Simulation summary

compound; symmetry; method; density of states within about 0.4 eV of the Fermi level [states/eV per atom]
CGe2Si2; Imm2, no. 44; LDA; 0.094